tetragonal RhLa4 (space group I41/amd, tetragonal), La_Rh^0 defect, 30-site supercell, μ_Rh at the Rh-rich limit by optB88-vdW (remark: doubtful: it includes the strain energy of another functional's geometry) => formation enthalpy 3.7 eV